Formula & Space group & Case & Theory & Remark & Defect formation energy [eV] \\
\hline
Hf$_5$ZrC$_6$ & P$\bar{3}$m1 & neutral hydrogen interstitial (H$_\text{i}$), 36-atom cell, from the pure elements & r2SCAN & - & 0.7 \\
BaIr & P6$_3$/mmc & neutral missing barium atom (v$_\text{Ba}$), 32-atom cell, Ba-rich & HSE06 & doubtful: it includes the strain energy of another functional's geometry & 3.0 \\
ScAuSi & P$\bar{6}$m2 & neutral gold-on-scandium antisite (Au$_\text{Sc}$) (site 2 of 2), 24-atom cell, from the pure elements & PBEsol & - & 3.0 \\
V$_2$PdAgS$_4$ & P$\bar{3}$m1 & neutral palladium-on-sulfur antisite (Pd$_\text{S}$) (next to 1 Ag and 3 V), 32-atom cell, from the pure elements & r2SCAN & - & 3.3 \\
InGa$_2$Al$_2$P$_5$ & Cm & neutral missing phosphorus atom (v$_\text{P}$) (next to 1 Al, 2 Ga and 1 In), 30-atom cell, from the pure elements & PBEsol & - & 3.3 \\
HgZn$_5$S$_6$ & P3m1 & neutral mercury-on-zinc antisite (Hg$_\text{Zn}$) (site 4 of 5), 48-atom cell, from the pure elements & PET-OMAD-S (machine-learned potential) & - & 1.4 \\
Ta3Ti2VC6 & P-1 & neutral N interstitial, 24-atom cell, from the pure elements & MACE-MPA-0 (machine-learned potential) & - & 3.0 \\
Hf$_3$NbV$_8$ & Cm & neutral missing hafnium atom (Va$_\text{Hf}$) (next to 3 Hf, 1 Nb and 12 V), 36-atom cell, from the pure elements & r2SCAN & - & 3.7 \\
Ni$_2$CuAl$_5$ & R3m & neutral aluminum-on-nickel antisite (Al$_\text{Ni}$) (6-fold site), 32-atom cell, from the pure elements & r2SCAN+rVV10 & - & 1.1 \\
W$_3$MoSSe$_7$ & Cm & neutral molybdenum-on-tungsten antisite (Mo$_\text{W}$) (next to 6 Se), 24-atom cell, from the pure elements & PET-OMat-S+D3(BJ) (machine-learned potential) & - & -0.4 \\
AgGa$_4$Al$_3$ & P$\bar{1}$ & neutral missing aluminum atom (v$_\text{Al}$) (10-fold site), 32-atom cell, from the pure elements & HSE06 & doubtful: it includes the strain energy of another functional's geometry & 0.0 \\
Ba$_3$Ti$_2$MnO$_9$ & P$\bar{3}$m1 & neutral missing titanium atom (v$_\text{Ti}$), 30-atom cell, from the pure elements & PBEsol & doubtful & 12.1 \\